| Formula | Symmetry | Case | Functional | Remark | Result |
|---|---|---|---|---|---|
| monoclinic zirconium dioxide | P21/c | (Cl(O)–H(i)) defect complex, charge +1, spin 1/2, on the O site with 3 Zr at a mean 2.09 Å, about C1 symmetry, nucleus: H with 1 O at 0.97 Å and 1 Zr at 2.39 Å, part of the defect, 2.7 Å from the atom with the most spin | DD-PBE0 on HSE06 geometries | this charge is never the stable one | ¹H isotropic hyperfine coupling constant 3.05 MHz; ¹H dipolar hyperfine coupling T (A∥ = a_iso + 2T) 2.91 MHz; ∫(ρ↑ − ρ↓) dV over the atom's Voronoi cell 0.038 electrons |
| Pt diffusion along the coincidence interface of Cu(111) with Ti-terminated TiN(111) | - | matched at 4:3 surface cells, rotated by 30°, TiN strained by -2.4% and -2.4% | DFT-PBEsol | the same calculation in r2SCAN missed its lab check; an idealized interface | energy barrier for migration along [-101] of the pair formed by Pt on a Cu site and a Cu vacancy 0.85 eV; energy barrier for migration along [1-21] of the pair formed by Pt on a Cu site and a Cu vacancy 0.85 eV |
| Hdmap adsorbed on Al-terminated NiAl(100) | - | Hdmap: 1-dimethylamino-2-propanol | rev-vdW-DF2 | - | closest O(ads)–Al(surf) contact 1.98 angstrom; closest N(ads)–Al(surf) contact 2.25 angstrom; longest C–C bond in the adsorbed species 1.53 angstrom; carbon–oxygen bond length in the adsorbate 1.47 angstrom; max. C-N bond length (adsorbate) 1.50 angstrom |
| cleavage of the Si–O bond in Si(CH3)(OH)2-OSi(OH)3, a molecular model of low-k organosilicate glass, by aqueous H3PO4 + H3O⁺ | - | associative route in 1 M pre-associated etchant with 3 extra explicit solvent waters | ωB97M-V/C-PCM//B3LYP-D4 | this method missed its lab check | ΔG(separated reactants → reactant complex) at 25 °C 21.2 kJ/mol; Gibbs energy of activation for TS1 measured from the separated reactants (Si-O formation and H transfer, 25 °C) 50.1 kJ/mol; Gibbs free energy of the first intermediate (adduct) relative to the separated reactants at 25 °C 42.6 kJ/mol; ΔG(separated reactants → TS2) at 25 °C (H transfer) 73.5 kJ/mol; G_rel of intermediate 2 (adduct, 25 °C, reference: reactants at infinite separation) 69.5 kJ/mol; ΔG‡ for Si-O bond cleavage via TS3 measured from the separated reactants at 25 °C 79.8 kJ/mol |
| fluorinated (-111) face of monoclinic-phase HfO2 carrying 18.3 fluorine atoms per square nanometer | - | surface Hf atom (bonded to 3 O and 4 F, and to F of the adsorbate; 2.2 Å below the adsorbate-free surface's top heavy atom) beside intact adsorbed WF6, adsorbed at an areal density of 0.76/nm² | r2SCAN ΔSCF on r2SCAN+rVV10 geometries | its lab check passed, but had no case like this; the surface is metastable, as it has a lower form; its calibration, in a metal, may not carry over; a bond of the surface opens; less sure for a transition metal in a compound | BE(Hf 4f7/2) relative to E_vac of the surface prior to adsorption (single-line experimental calibration) 24.90 eV |
| heavily doped GaP (F-43m) with 3.12% substitution of Ga by Ge ([Ge] = 7.7×10²⁰ cm⁻³) | - | periodically repeated neutral dopants, lattice constants fixed at the undoped r2SCAN values, no SOC | TASK on r2SCAN geometries | not checked against measurements; its carriers are neither clearly free nor bound | energy of the L valley above the CBM (undoped) 0.232 eV; height of the zone-center valley above the bottom of the conduction band in the pure host 0.796 eV |
| the reaction Cu(CH3CH(CH3)NC(CH2)NCH(CH3)CH3)* → Cu* + CH3CH(CH3)NC(CH2)NCH(CH3)CH3* on Al/Cu-terminated η2-CuAl(001) (axes b < c < a) | - | - | harmonic transition-state theory on RPBE//rev-vdW-DF2 | - | log10(k_f/s⁻¹) at 200 °C 2.4; log10(k_f/s⁻¹) at 300 °C 4.3; log10(k_f/s⁻¹) at 400 °C 5.6; log10 of the reverse rate coefficient in s⁻¹ per surface site at 300 °C, for unit coverages of the reacting species 5.7 |
| clean tantalum (110) surface | - | reaction SiH2Cl* → SiH2* + Cl* (further dissociation; following SiH2Cl2 → SiH2Cl* + Cl*; the grafted Si is bonded to three Ta of the surface), cell cross-section 1.23 nm² parallel to the surface | RPBE//r2SCAN+rVV10 | not checked against measurements | reverse activation energy 1.43 eV |
| Mn-segregated Ir(111)/TiN(001) coincidence interface | - | 1 solute per 1.02 nm², 16:11 surface unit cell match, twist angle 4.3°, TiN strain 3.6% and 0.3% | DFT-r2SCAN | this method missed its lab check; an idealized interface, with no sites tried inside the TiN | free-surface minus interface segregation energy per solute atom (Rice-Wang, negative = embrittling), with the solute on the TiN fracture surface 2.97 eV; shift in the work of separation per unit interface area due to segregation, for cleavage leaving the solute on TiN 0.46 J/m² |
| amorphous In-Ga-Zn oxide (In:Ga:Zn = 1:1:4) | - | O atom (bonded to 2 In and 2 Zn; 2.58 Å from the defect) at an O vacancy holding one H (charge +1; as H on metal; the missing O was bonded to 1 In and 2 Zn; nearest metals Zn at 1.7 Å, Zn at 1.7 Å, Zn at 2.8 Å, In at 3.0 Å and In at 3.3 Å) | HSE06 on r2SCAN geometries | such values missed their lab check; a learned potential made the glass; includes a lasting rearrangement of the glass | ¹⁷O C_Q 2.23 MHz |
| amorphous InGaZnO4 | - | Ga atom (bonded to 4 O; to 5 O without the defect; 2.15 Å from the defect) at an O vacancy with one H 2.3 Å away (charge -1; as H on metal; the missing O was bonded to 3 In and 1 Ga; the metals nearest to the vacant site are In at 1.9 Å, In at 1.9 Å, Ga at 2.1 Å, In at 2.6 Å and Ga at 3.6 Å) | LAK on r2SCAN geometries | such values missed their lab check; a learned potential made the glass; it may ionize in a larger cell; metals trap two of the electrons, and in HSE06 such forms are almost never as stable as charge +1 | gallium-71 quadrupolar coupling C_Q 20.7 MHz |
| SiC (silicon carbide) | F-43m | relaxed [100] tensile loading at a fixed hydrostatic pressure of 4 GPa, with the pressurized crystal as the stress and strain reference | RPBE | - | true tensile stress σ at ε = 1% 3.27 GPa; true tensile stress σ at ε = 2.5% 8.34 GPa; true tensile stress σ at ε = 5% 17.2 GPa; true tensile stress σ at ε = 7.5% 26.3 GPa; true tensile stress σ at ε = 10% 35.5 GPa; true tensile stress σ at ε = 12.5% 44.5 GPa |
| bare tetragonal SrTiO3(001), SrO-ended | - | ordered monolayer of the alcohol C10H5F17O (R-OH → RO* + H*, R = 1H,1H,2H,2H-perfluorodecyl, H* on a surface anion) | BEEF-vdW on rev-vdW-DF2 geometries | this kind of calculation missed its lab check | coverage Γ of lowest E per molecule (tested at 1.65, 2.2 and 3.3) 1.65 molecules/nm² |
| bare (10-10) β-Si3N4 | - | surface Si atom (bonded to 3 N and H; 0.3 Å above the adsorbate-free surface's top heavy atom) beside intact adsorbed ZnEt2, adsorbed at an areal density of 0.76/nm² | r2SCAN ΔSCF on r2SCAN+rVV10 geometries | its lab check passed, but had no case like this; at best metastable, as a reacted form is lower | BE(Si 2p3/2) relative to E_vac of the surface prior to adsorption (single-line experimental calibration) 107.28 eV; Si 2p3/2 binding energy shift relative to the substrate peak -0.10 eV; initial-state Si 2p3/2 chemical shift referenced to the substrate signal 0.38 eV; ΔBE_final(Si 2p3/2) vs. substrate peak -0.48 eV |
| elementary step Rh(acac)3* → Rh(CH3C(O)CHC(CH2)O)(acac)2* + H* on Rh(111) with 11.4 Al nm⁻² preadsorbed | - | 1.57 nm² cell, acac: acetylacetonate | rev-vdW-DF2 | the layer has a lower arrangement that the search missed; the surface itself rearranges; the search may have missed a lower arrangement of the layer | C–H distance in the transition state, breaking bond 1.59 angstrom; magnitude of the imaginary frequency at the transition state in the rigid-slab approximation 961 1/cm; total net Bader charge of the adsorbed species in the TS geometry -4.29 e; ΔZPE‡ (forward) -0.19 eV |
| H interstitial near the Ge(001) interface with GeO2 | - | amorphous GeO2 layer, 5.0 Å away from interface 1, bonded to 1 oxygen atom(s) when the charge is +1 and 1 when it is -1 | TASK | one site in one model; a metastable level in HSE06; the H stays a proton, with its electrons on the stack's own atoms; not converged with the cell's size; its depth differs with its charge; the same calculation in HSE06 missed its lab check | ε(+1/0) − E_VBM, Ge 0.04 eV |